DFT results

Cu<sub>5</sub>Si (pentacopper silicide) (Cmmm) by r²SCAN => formation energy per atom -0.04 eV per atom
lithium thallium bismuth sulfide (Li<sub>2</sub>TlBi<sub>3</sub>S<sub>6</sub>) (C2/m) by r²SCAN shifted to the HSE06 gap => 589 nm refractive index along an indicatrix axis inclined at 22° to a 3.51, n (E ∥ b, λ = 589 nm) 3.84, principal index of refraction at λ = 589 nm with vibration direction 34° from c 4.00
strontium gold aluminum germanide (Sr<sub>2</sub>Au<sub>3</sub>Al<sub>4</sub>Ge) (P-4m2) by r²SCAN => average volume of strontium atoms by Bader partitioning 18.7 Å³, average volume of gold atoms by Bader partitioning 35.2 Å³, average volume of aluminum atoms by Bader partitioning 10.4 Å³, average volume of germanium atoms by Bader partitioning 27.3 Å³
C<sub>8</sub>H<sub>20</sub>Cl<sub>2</sub>CoN<sub>4</sub>O<sub>4</sub> (P-1) by r²SCAN+rVV10 => Curie–Weiss temperature -0.42 K
In2SnI2Br2 (C2/m) by r²SCAN+rVV10 => density-of-states mass of conduction electrons 0.97 m_0, conduction band effective density of states N<sub>c</sub> at room temperature 2.4e+19 cm⁻³, energy of the next conduction band above the lowest one 1.11 eV, effective hole mass 0.60 m_0, effective hole mass for density of states calculations 1.4 m_0, hole effective density of states (Nv) at room temperature 4.1e+19 cm⁻³
iron nickel germanide (FeNiGe<sub>4</sub>) (I4/mcm) by r²SCAN => 4p orbital population per Ge atom (occupied states) 2.7, E<sub>F</sub>-referenced center of mass of the occupied Ge 4p partial DOS -4.36 eV
sodium lithium cerium bromide (NaLi<sub>2</sub>CeBr<sub>6</sub>) (R3) by r²SCAN+U => calculated E<sub>g</sub>^dir 2.14 eV
potassium manganese plutonium selenide (K<sub>3</sub>MnPu<sub>2</sub>Se<sub>6</sub>) (C2/m) by r²SCAN+rVV10 => J<sub>s</sub> 0.48 T, spin polarization P at the Fermi energy 100 %
TiAu (P4/mmm) by r²SCAN (remark: metallic, and in good metals electrons carry most of the heat) => B/G ratio 2.60, speed of longitudinal sound waves 4.35 km s⁻¹, v<sub>t</sub> 2.19 km s⁻¹, Debye velocity 2.46 km s⁻¹, Debye temperature (Θ<sub>D</sub>) 285 K, κ<sub>L</sub>,min 0.74 W m⁻¹ K⁻¹
Ca<sub>2</sub>Sn<sub>3</sub> intermetallic (Cmce) by r²SCAN => mean net atomic charge of Ca from Bader analysis 1.37 e, mean net atomic charge of Sn from Bader analysis -0.91 e
Fe<sub>3</sub>Co<sub>5</sub> intermetallic (P4/mmm) by r²SCAN + spin-orbit coupling => magnetocrystalline anisotropy K 0.40 MJ/m³, E<sub>MAE</sub> 0.029 meV per magnetic atom, anisotropy field 0.44 T, κ (magnetic hardness) 0.31, upper bound on (BH)_max 657 kJ/m³, spin magnetization μ₀M 2.33 T
titanium cobalt germanide (TiCoGe) (P-62m) by r²SCAN => electric field gradient V<sub>zz</sub> at Ti -0.50 ×10²¹ V/m², EFG asymmetry parameter η at the Ti site 0.68, magnitude of C<sub>Q</sub>(Ti) 2.97 MHz, maximum titanium nuclear quadrupole resonance (NQR) frequency 0.605 MHz, electric field gradient V<sub>zz</sub> at Co -0.91 ×10²¹ V/m², EFG asymmetry parameter η at the Co site 0.43
platinum titanium selenide (PtTi<sub>3</sub>Se<sub>6</sub>) (R-3) by r²SCAN => wavelength of the reflectance dip 550 nm, reflectivity at the dip 35 %
B<sub>2</sub>CeNiO<sub>6</sub> (R-3) by r²SCAN+U => Néel temperature 3.2 K, MFA critical temperature T<sub>c</sub> 4.5 K, Curie–Weiss temperature -0.30 K, bandwidth of spin-wave excitations 2.1 meV, maximum magnon velocity v<sub>max</sub> 0.62 km s⁻¹, minimum spin-wave velocity 0.38 km s⁻¹
Br<sub>2</sub>I<sub>2</sub>U (C2/c) by HSE => calculated E<sub>g</sub>^dir 1.99 eV
Ba6Ca2RuIr3O18 (Cm) by r²SCAN => formation energy per atom -2.24 eV per atom
AgAlO<sub>2</sub> (silver aluminum oxide) (P6<sub>3</sub>/mmc) by r²SCAN => electric field gradient V<sub>zz</sub> at Ag -17.1 ×10²¹ V/m², EFG asymmetry parameter η at the Ag site 0.00, electric field gradient V<sub>zz</sub> at Al 1.10 ×10²¹ V/m², EFG asymmetry parameter η at the Al site 0.00, magnitude of C<sub>Q</sub>(Al) 3.89 MHz, maximum aluminum nuclear quadrupole resonance (NQR) frequency 1.17 MHz
Sc<sub>2</sub>Mg<sub>3</sub>Co<sub>2</sub> intermetallic (Cmmm) by r²SCAN => shortest Co–Co bond length 2.35 angstrom, d<sub>NN</sub>(Sc–Co) 2.64 angstrom, d<sub>NN</sub>(Mg–Co) 2.81 angstrom, shortest Mg–Mg bond length 3.11 angstrom
tin tantalum selenide (Sn<sub>2</sub>TaSe<sub>6</sub>) (C2/m) by r²SCAN+rVV10 => average volume of tin atoms by Bader partitioning 17.1 Å³, average volume of tantalum atoms by Bader partitioning 13.7 Å³, average volume of selenium atoms by Bader partitioning 30.9 Å³
CrO<sub>15</sub>P<sub>5</sub> (Pc) by r²SCAN+U+rVV10 => calculated density 2.66 g/cm3
ScIn<sub>2</sub> intermetallic (Pnma) by r²SCAN => reflectivity for light of wavelength 450 nm 54 %, reflectivity for light of wavelength 550 nm 56 %, reflectivity for light of wavelength 633 nm 56 %, reflectivity for light of wavelength 650 nm 56 %
MgZnBi (C2/m) by r²SCAN+rVV10 => unscreened plasma frequency 3.25 eV, √⟨v_F²⟩ 7.11 ×10⁵ m/s, product of resistivity and mean free path 35.8 ×10⁻¹⁶ Ω m², plasma frequency along the direction where it is lowest 2.62 eV, largest intraband plasma frequency 3.94 eV, ρλ along the most favorable axis 25.9 ×10⁻¹⁶ Ω m²
Au5In2 (C2/m) by r²SCAN => interband ε<sub>2</sub> at 0.5 eV 88, interband ε<sub>2</sub> at 0.75 eV 54, interband ε<sub>2</sub> at 1 eV 45, interband ε<sub>2</sub> at 1.25 eV 48, interband ε<sub>2</sub> at 1.5 eV 34, interband ε<sub>2</sub> at 2 eV 17
sodium cerium titanium oxide (NaCeTi<sub>2</sub>O<sub>6</sub>) (Pmn2<sub>1</sub>) by r²SCAN+U => magnitude of C<sub>Q</sub>(Ti) 2.44 MHz, maximum titanium nuclear quadrupole resonance (NQR) frequency 0.494 MHz